| formula | space group | system | functional | result |
|---|---|---|---|---|
| monoclinic MgCuGaSn3As6 | P21 | - | r2SCAN+rVV10 | volume 25.6 Å³/atom |
| Nd2Ir2O7 | Imm2 | - | r2SCAN | volume 12.7 Å³/atom |
| monoclinic Mg2CrV6O12 | Cc | (010) facet | PET-MAD | adsorption energy of whole H2 by a learned potential, which relaxed the structures -1.02 eV |
| perovskite YScO3 | - | (112) facet, against: GaAs | HSE06, as a correction to r2SCAN | ionisation energy by HSE06 7.40 eV; electron affinity by HSE06 1.08 eV |